When KC2N5H4O6 in P1 is calculated with r2SCAN+rVV10, the ΔHf is -0.54 eV per atom. We ran LDA on the (110) surface of NiAu2 in I4/mmm (4.0 Å film) and found that its electron work function is 5.45 eV. We ran DD-RSH-CAM on a neutral Zn vacancy (site 3 of 8) in Zn8SSe7 in P3m1 (48-atom cell) (remark: doubtful: the cells may be in different spin or electronic states, so their differences needn't come from the stated change) and found that its calculated maximum gap around the Fermi energy is 1.917 eV, its total spin magnetic moment of the cell is 0.500 μ_B and its maximum atom-resolved spin moment is 0.104 μ_B. When a neutral F interstitial in SrRhO6I in P312 (27-atom cell) is calculated with mBEEF, the total spin magnetic moment of the cell is 1 μ_B and the maximum atom-resolved spin moment is 0.215 μ_B.